Computed values

Formula & Symmetry & Case & Functional & Remark & Result & expt. \\
\hline
Mn2Pd4SiGe & Amm2 & spins ferromagnetic & r2SCAN meta-GGA & - & net magnetization 1.08 Bohr magnetons per atom & - \\
C$_4$H$_2$N$_4$S$_4$ & #15 & at 4.5 GPa & DFT-LDA & doubtful & conduction-band effective mass 1.73 m_0 & - \\
Cl1 H3 Pb1 & #36 & at 1 GPa & DD-RSH-CAM & - & computed lowest direct bandgap 5.875 eV & - \\
Ge1 Ni3 Pd2 Si3 & #38 & +1.2% shear strain between [010] and [100] & r2SCAN meta-GGA & doubtful & N(E) within ~0.2 eV of E$_F$ 0.322 states/eV per atom & - \\
Al1 Cu2 Ga1 Se4 & #39 & +3.6% biaxial strain in the (001) plane & DFT (PBEsol) & - & computed bandgap energy 0.00 eV & unstrained CuAl0.5Ga0.5Se2 (alloy): band gap = 2.21 eV (single crystal, 10 K, from A exciton series, wavelength-modulated reflectivity) \\
HfCoGa5 & P4/mmm & - & r2SCAN meta-GGA & - & N(E) within ~0.2 eV of E$_F$ 0.327 states/eV per atom & - \\
Hf1 Pt2 S2 Se4 & #8 & - & TASK & - & conduction-band effective mass 0.54 m_0 & - \\
Ag2 Au1 In1 Sn4 & #164 & - & MACE-MPA-0 (machine-learned potential) & - & C$_{44}$ 14.69 GPa; ν (Hill average) 0.412; polycrystalline P-wave velocity 2.775 km s⁻¹; speed of sound (shear waves, polycrystal) 1.073 km s⁻¹; elastic Debye temperature θ$_D$ 123.1 K & - \\
cubic indium digermanate & - & +1.5% biaxial strain in the (111) plane, other dimensions held & PET-OMAD-S (machine-learned potential) & - & E$_{strain}$ 6.262 meV atom⁻¹; average in-plane stress (tensile positive) 6.104 GPa & - \\
rutile-type silicon dioxide & - & - & DFT (PBEsol) & - & ρ 4.228 g/cm3; mean nearest-neighbour (NN) spacing 1.768 Å; lattice parameter along the a axis 4.194 Å; c 2.683 Å; shortest distance between silicon and a neighbouring atom 1.768 Å & density = 4.28 g/cm³ (stishovite, calculated from X-ray cell), a = 4.179, c = 2.665 Å (stishovite, 298 K, X-ray diffraction) \\
Fe1 Nb2 S6 & #8 & Cm order with 56% unlike pairs & HSE06+D3(BJ) & doubtful: it includes the strain energy of another functional's geometry & E$_f$ -0.94 eV atom⁻¹ & - \\
silver orthovanadate & #121 & - & r2SCAN meta-GGA & - & E$_f$ -1.23 eV atom⁻¹ & - \\
wurtzite carborundum & - & - & r2SCAN meta-GGA & - & C$_{33}$ 577.5 GPa; C$_{44}$ 165.7 GPa; ν (Hill average) 0.157; empirically predicted hardness H$_V$ 30.57 GPa; polycrystalline P-wave velocity 12.43 km s⁻¹; speed of sound (shear waves, polycrystal) 7.925 km s⁻¹ & SiC (phase not stated): longitudinal speed of sound = 12021 m/s (ceramic, direct sintered, density 3.147 g/cm3, ultrasonic), transverse speed of sound = 7.2 km/s (ceramic, armour-grade tile, density 3.155 g/cm3, ultrasonic); SiC (α, P63mc): Poisson's ratio = 0.16 (ceramic, sintered), Vickers hardness = 2500 kgf/mm² (pressureless-sintered dense commercial ceramic) \\
antimony(III) selenide & #164 & - & r2SCAN0 & - & computed lowest direct bandgap 1.096 eV & Sb2Se3 (orthorhombic, Pnma): smallest direct gap = 1.17 eV (298 K) \\
Co2 Mo1 Si3 Ti3 & #38 & +1% biaxial strain in the (001) plane & r2SCAN meta-GGA & - & cell volume per atom 13.7 Å3/atom & - \\
La1 Li1 O2 & #166 & - & WC & - & conduction-band effective mass 1.58 m_0 & - \\